Computed values

(100) cleavage through a layer of substitutional Fe on Ti sites in titanium mononitride [Fm-3m, no. 225] (2.79 Fe per nm² or 1 per 4 primitive cells of the plane, neutral cell, cut between atomic planes 2.12 Å apart, with Ti and N outermost on both sides) was studied in RPBE on rescaled r2SCAN geometries (remark: not checked against measurements), where its relaxed ΔW_sep per Fe atom (bulk-to-surface E_seg, negative if embrittling) equals -0.19 eV, its relaxed (W_sep − W_sep,pure)/W_sep,pure equals -4.1 % and its relaxed work of separation W_sep (both surfaces combined) equals 1.96 J m-2.